atomic silicon adsorbed as a layer on Ru(10$\bar{1}$5), periodic surface cell of 1.35 square nanometres; r2SCAN+rVV10//rev-vdW-DF2 (remark: the surface itself rearranges; at best metastable in rev-vdW-DF2); mean energy of formation per adsorbate from SiH$_{4}$(g) and H$_{2}$(g) at 17.7 per nm² -1.04 eV
atomic boron adsorbed as a layer on Ir(111), periodic surface cell of 1.03 square nanometres; RPBE//rev-vdW-DF2 (remark: the surface itself rearranges); mean energy of formation per adsorbate from BH$_{3}$(g) and H$_{2}$(g) at 13.6 per nm² -0.98 eV; mean energy of formation per adsorbate from BH$_{3}$(g) and H$_{2}$(g) at 15.5 per nm² -0.98 eV; mean energy of formation per adsorbate from BH$_{3}$(g) and H$_{2}$(g) at 17.4 per nm² -0.96 eV; mean energy of formation per adsorbate from BH$_{3}$(g) and H$_{2}$(g) at 21.3 per nm² -0.94 eV
adlayer of atomic Ti on Si/Ti-terminated C54-TiSi2(131) (axes a < b < c), periodic surface cell of 1.11 square nanometres; rev-vdW-DF2 (remark: not checked against measurements; the surface itself rearranges; lies above a mixture of thinner and denser layers in rev-vdW-DF2; the program warned about an electronic state); ΔE$_{f}$ per adsorbate at 5.4 nm^-2 vs. Ti(s), mean 0.26 eV; ΔE$_{f}$ per adsorbate at 7.2 nm^-2 vs. Ti(s), mean 0.22 eV
adsorbed CH on the (111) surface of platinum, periodic surface cell of 1.29 square nanometres; optB88-vdW//rev-vdW-DF2; mean energy of formation per adsorbate from CH$_{4}$(g) and H$_{2}$(g) at 0.8 per nm² 0.64 eV; mean energy of formation per adsorbate from CH$_{4}$(g) and H$_{2}$(g) at 2.3 per nm² 0.70 eV; mean energy of formation per adsorbate from CH$_{4}$(g) and H$_{2}$(g) at 4.7 per nm² 0.88 eV; mean energy of formation per adsorbate from CH$_{4}$(g) and H$_{2}$(g) at 7.0 per nm² 1.12 eV; mean energy of formation per adsorbate from CH$_{4}$(g) and H$_{2}$(g) at 14.8 per nm² 1.75 eV
EtCp overlayer on the (111) face of rhodium, periodic surface cell of 1.57 square nanometres; RPBE//rev-vdW-DF2 (remark: not checked against measurements; a forced packing, past saturation); mean energy of formation per adsorbate from CH$_{4}$(g) and H$_{2}$(g) at 3.8 per nm² 8.66 eV
atomic silicon adsorbed as a layer on Mo(111), periodic surface cell of 1.2 square nanometres; RPBE//rev-vdW-DF2; mean energy of formation per adsorbate from SiH$_{4}$(g) and H$_{2}$(g) at 17.5 per nm² -0.65 eV
layer of adsorbed NH$_{2}$ on Mo/Si-terminated tetragonal MoSi$_{2}$(110), periodic surface cell of 1.25 square nanometres; RPBE//rev-vdW-DF2 (remark: not checked against measurements; the surface itself rearranges); mean energy of formation per adsorbate from NH$_{3}$(g) and H$_{2}$(g) at 11.2 per nm² 0.22 eV; mean energy of formation per adsorbate from NH$_{3}$(g) and H$_{2}$(g) at 12.8 per nm² 0.34 eV; mean energy of formation per adsorbate from NH$_{3}$(g) and H$_{2}$(g) at 14.4 per nm² 0.59 eV
CH$_{3}$C adlayer on Si-terminated Mo$_{3}$Si(110), periodic surface cell of 1.35 square nanometres; RPBE//rev-vdW-DF2 (remark: not checked against measurements); mean energy of formation per adsorbate from CH$_{4}$(g) and H$_{2}$(g) at 9.6 per nm² 3.19 eV; mean energy of formation per adsorbate from CH$_{4}$(g) and H$_{2}$(g) at 10.3 per nm² 3.37 eV; mean energy of formation per adsorbate from CH$_{4}$(g) and H$_{2}$(g) at 11.8 per nm² 3.72 eV
adlayer of Cp on Si-terminated MnP-type RhSi(011) (axes b < a < c), periodic surface cell of 1.58 square nanometres; rev-vdW-DF2 (remark: not checked against measurements); mean energy of formation per adsorbate from CH$_{4}$(g) and H$_{2}$(g) at 0.6 per nm² 5.00 eV; mean energy of formation per adsorbate from CH$_{4}$(g) and H$_{2}$(g) at 1.3 per nm² 5.11 eV; mean energy of formation per adsorbate from CH$_{4}$(g) and H$_{2}$(g) at 1.9 per nm² 5.15 eV; mean energy of formation per adsorbate from CH$_{4}$(g) and H$_{2}$(g) at 2.5 per nm² 5.14 eV; mean energy of formation per adsorbate from CH$_{4}$(g) and H$_{2}$(g) at 3.2 per nm² 5.22 eV; mean energy of formation per adsorbate from CH$_{4}$(g) and H$_{2}$(g) at 3.8 per nm² 5.31 eV
adlayer of WCp on Si-terminated tetragonal WSi2(112), periodic surface cell of 1.66 square nanometres; RPBE//rev-vdW-DF2 (remark: not checked against measurements); ΔE$_{f}$ per adsorbate at 4.2 nm^-2 vs. W(s), CH$_{4}$(g), H$_{2}$(g), mean 6.52 eV
(CH$_{3}$)$_{3}$CN adlayer on Si-terminated TaSi$_{2}$(10$\bar{1}$2), periodic surface cell of 1.53 square nanometres; r2SCAN+rVV10//rev-vdW-DF2 (remark: not checked against measurements; the surface itself rearranges; may be far too high, as forms that rebuild the surface were set aside); mean energy of formation per adspecies at a surface density of 4.6 nm⁻², relative to CH$_{4}$(g), NH$_{3}$(g) and H$_{2}$(g) 3.15 eV
CN on RhAl(110) with mixed Al/Rh termination, periodic surface cell of 1.01 square nanometres; RPBE//rev-vdW-DF2 (remark: not checked against measurements); mean energy of formation per adspecies at a surface density of 1.0 nm⁻², relative to CH$_{4}$(g), NH$_{3}$(g) and H$_{2}$(g) 2.75 eV; mean energy of formation per adspecies at a surface density of 3.0 nm⁻², relative to CH$_{4}$(g), NH$_{3}$(g) and H$_{2}$(g) 2.71 eV; mean energy of formation per adspecies at a surface density of 4.0 nm⁻², relative to CH$_{4}$(g), NH$_{3}$(g) and H$_{2}$(g) 2.70 eV; mean energy of formation per adspecies at a surface density of 5.9 nm⁻², relative to CH$_{4}$(g), NH$_{3}$(g) and H$_{2}$(g) 2.89 eV; mean energy of formation per adspecies at a surface density of 7.9 nm⁻², relative to CH$_{4}$(g), NH$_{3}$(g) and H$_{2}$(g) 3.11 eV; mean energy of formation per adspecies at a surface density of 15.8 nm⁻², relative to CH$_{4}$(g), NH$_{3}$(g) and H$_{2}$(g) 4.79 eV
an adlayer of SiCl on Cu(111), 0.9 nm² cell; r2SCAN+rVV10//rev-vdW-DF2 (remark: at best metastable in rev-vdW-DF2); mean energy of formation per adspecies at a surface density of 7.8 nm⁻², relative to SiH$_{4}$(g), HCl(g) and H$_{2}$(g) -1.35 eV; mean energy of formation per adspecies at a surface density of 8.9 nm⁻², relative to SiH$_{4}$(g), HCl(g) and H$_{2}$(g) -1.25 eV
PtSi(011) (Si termination, axes b < a < c) with a N(CH$_{3}$)$_{2}$ adlayer, periodic surface cell of 1.58 square nanometres; optB88-vdW//rev-vdW-DF2 (remark: not checked against measurements; the surface itself rearranges); mean energy of formation per adspecies at a surface density of 5.7 nm⁻², relative to CH$_{4}$(g), NH$_{3}$(g) and H$_{2}$(g) 0.82 eV
O adatom layer on TiN(100) terminated by both N and Ti atoms, periodic surface cell of 1.07 square nanometres; r2SCAN+rVV10//rev-vdW-DF2 (remark: not checked against measurements; may be far too high, as forms that rebuild the surface were set aside); adsorbate formation energy averaged over the layer, 7.5 nm⁻², with the chemical potential set by O$_{2}$(g) -2.52 eV
atomic Cl adlayer on Si-terminated TiSi(210) (b < c < a), periodic surface cell of 0.97 square nanometres; rev-vdW-DF2 (remark: not checked against measurements; at best metastable in rev-vdW-DF2); adsorbate formation energy averaged over the layer, 12.3 nm⁻², with the chemical potential set by Cl$_{2}$(g) -1.54 eV
an adlayer of acac on Ni/Si-terminated NiSi(111), 1.54 nm² cell, acac: acetylacetonate; r2SCAN+rVV10//rev-vdW-DF2 (remark: not checked against measurements; a forced packing, past saturation); mean energy of formation per adspecies at a surface density of 3.2 nm⁻², relative to CH$_{4}$(g), H$_{2}$O(g) and H$_{2}$(g) 4.31 eV
CH$_{3}$O on HfN(100) with mixed Hf/N termination, periodic surface cell of 1.03 square nanometres; RPBE//rev-vdW-DF2 (remark: not checked against measurements; the surface itself rearranges; the program warned about an electronic state; may be far too high, as forms that rebuild the surface were set aside); mean energy of formation per adspecies at a surface density of 12.7 nm⁻², relative to CH$_{4}$(g), H$_{2}$O(g) and H$_{2}$(g) 1.16 eV
O-covered Al$_{3}$Ti(110) surface with Al termination (atomic O adlayer), periodic surface cell of 1.4 square nanometres; RPBE//rev-vdW-DF2 (remark: not checked against measurements; the surface itself rearranges); adsorbate formation energy averaged over the layer, 19.3 nm⁻², with the chemical potential set by O$_{2}$(g) -3.86 eV
an adlayer of atomic Ru on Ru/Si-terminated CsCl-type RuSi(110), 0.97 nm² cell; optB88-vdW//rev-vdW-DF2 (remark: not checked against measurements; the program warned about an electronic state); ΔE$_{f}$ per adsorbate at 16.5 nm^-2 vs. Ru(s), mean 0.69 eV
NH adlayer on Si-terminated CoSi$_{2}$(111), periodic surface cell of 1.12 square nanometres; optB88-vdW//rev-vdW-DF2 (remark: not checked against measurements; the surface itself rearranges; lies above a mixture of thinner and denser layers in rev-vdW-DF2); mean energy of formation per adsorbate from NH$_{3}$(g) and H$_{2}$(g) at 5.4 per nm² -0.04 eV; mean energy of formation per adsorbate from NH$_{3}$(g) and H$_{2}$(g) at 8.1 per nm² -0.07 eV; mean energy of formation per adsorbate from NH$_{3}$(g) and H$_{2}$(g) at 14.3 per nm² 0.08 eV
adsorbed NH$_{2}$ on the (111) surface of nickel, periodic surface cell of 0.85 square nanometres; r2SCAN+rVV10//rev-vdW-DF2 (remark: not checked against measurements; at best metastable in rev-vdW-DF2; its magnetic state may differ from rev-vdW-DF2's); mean energy of formation per adsorbate from NH$_{3}$(g) and H$_{2}$(g) at 14.2 per nm² 0.16 eV
IrSi(011) (Si termination, axes b < a < c) with a N(CH$_{3}$)$_{2}$ adlayer, periodic surface cell of 1.57 square nanometres; RPBE//rev-vdW-DF2 (remark: not checked against measurements); mean energy of formation per adspecies at a surface density of 0.6 nm⁻², relative to CH$_{4}$(g), NH$_{3}$(g) and H$_{2}$(g) 1.71 eV; mean energy of formation per adspecies at a surface density of 1.3 nm⁻², relative to CH$_{4}$(g), NH$_{3}$(g) and H$_{2}$(g) 1.77 eV; mean energy of formation per adspecies at a surface density of 1.9 nm⁻², relative to CH$_{4}$(g), NH$_{3}$(g) and H$_{2}$(g) 1.76 eV; mean energy of formation per adspecies at a surface density of 2.5 nm⁻², relative to CH$_{4}$(g), NH$_{3}$(g) and H$_{2}$(g) 1.79 eV; mean energy of formation per adspecies at a surface density of 3.2 nm⁻², relative to CH$_{4}$(g), NH$_{3}$(g) and H$_{2}$(g) 1.81 eV; mean energy of formation per adspecies at a surface density of 3.8 nm⁻², relative to CH$_{4}$(g), NH$_{3}$(g) and H$_{2}$(g) 1.90 eV